Simulation summary

Task: estimate the DFT (r2SCAN) result for the LiAlSe2 (110) surface in I-42d, No. 122.
Answer: ionization potential (IP) 6.37 eV

Q: What does DFT (r2SCAN) give for the BaCdO2 (101) surface in Pnma, No. 62?
A: The ionization potential (IP) is 3.09 eV.

Q: What does r2SCAN+rVV10 give for the Hg4SiSe6 (010) surface in Cc, No. 9?
A: The ionization potential (IP) is 5.77 eV.

Q: What does r2SCAN+U+rVV10 give for the CrP2O7 (001) surface in P2_1, No. 4?
A: The ionization potential (IP) is 8.94 eV.

Task: estimate the r2SCAN+rVV10 result for the Zn2SeS (11-20) surface in P3m1, No. 156.
Answer: ionization potential (IP) 6.06 eV

Task: estimate the r2SCAN+rVV10 result for the (001) surface of Ti(CO3)2 in P21/c.
Answer: ionization potential (IP) 8.29 eV

Q: What does DFT (r2SCAN) give for the (0001) surface of ZnMnO3 in R-3?
A: The ionization potential (IP) is 6.13 eV.

Task: estimate the r2SCAN+rVV10 result for the (100) surface of TiGeTe6 in C2/m.
Answer: ionization potential (IP) 4.91 eV

Q: What does r2SCAN+rVV10 give for the K2Se2O7 (100) surface in C2/c, No. 15?
A: The ionization potential (IP) is 7.37 eV.

Task: estimate the r2SCAN+rVV10 result for the ZnIn2SnO6 (111) surface in Ibca, No. 73.
Answer: ionization potential (IP) 6.47 eV

Task: estimate the DFT (r2SCAN) result for the In3AsS3 (010) surface in Cm, No. 8.
Answer: ionization potential (IP) 5.89 eV

Task: estimate the DFT (r2SCAN) result for the (100) surface of Cd3Zn2TeSe4 in Imm2.
Answer: ionization potential (IP) 5.89 eV